TlSbH2Cl8 (space group P-1, no. 2)
functional: r²SCAN+rVV10
remark: without LO-TO splitting
ω_max(Γ): 2674 1/cm

MgTiN2 (space group Pnma, no. 62)
functional: r2SCAN
remark: without LO-TO splitting
ω_max(Γ): 756 1/cm